Simulation summary

CrFO2Tl2 (P-3m1) was studied in PBE+U, where its a-axis lattice constant equals 3.238 Å and its cell parameter along the c axis equals 20.47 Å.
Within LDA (VWN), AgI2Tl (I4/mcm) (-0.5% biaxial strain in the (001) plane) is found to have a calculated E_g^dir of 1.220 eV.
beta-tin Si (I41/amd) was studied in SCC-DFTB (tight binding), where its density of states within about 0.2 eV of the Fermi energy equals 0.403 states/eV per atom, its avg. Fermi velocity v_F equals 10.90 10⁵ m/s, its polycrystalline shear modulus in the Voigt-Reuss-Hill approximation equals 82.29 GPa, its Young's modulus E in the Hill approximation equals 208.0 GPa, its energy difference ΔE with respect to the Cmcm phase equals 278.9 meV atom⁻¹ and its Poisson's ratio (Hill) equals 0.264. When Si (Fd-3m) is measured, the shear modulus is 65.97 GPa (298 K, quasi-isotropic), the Young's modulus is 160 GPa (298 K) and the Poisson's ratio is 0.22 (298 K).
Within BKS (force field), coesite (O2Si) (C2/c) (+2.25% biaxial strain in the (001) plane) is found to have an energy relative to the unstrained structure of 8.455 meV atom⁻¹ and a mean in-plane stress (negative in compression) of 5.212 GPa.
ordered Ni3Ge0.5Si0.5 (P4/mmm) (-3.6% biaxial strain in the (001) plane) was studied in PBEsol (remark: doubtful), where its density of states within about 0.2 eV of the Fermi energy equals 0.400 states/eV per atom and its energy relative to the unstrained structure equals 32.34 meV atom⁻¹.
Ga2S2Te (I4_1md) (+0.8% biaxial strain in the (001) plane) was studied in HSE06@PBE, where its calculated VBM–CBM gap equals 2.93 eV.
delta-MoN (P6_3mc) (+1.5% biaxial strain in the (0001) plane) was studied in LDA, where its density of states within about 0.4 eV of the Fermi energy equals 0.384 states/eV per atom, its energy relative to the unstrained structure equals 8.750 meV atom⁻¹ and its mean in-plane stress (negative in compression) equals 9.337 GPa.
B8N7P (Pm) was studied in PET-MAD-S 1.6 (machine-learned potential) (remark: without LO-TO splitting), where its maximum zone-center phonon frequency (no LO-TO splitting) equals 1194 cm-1.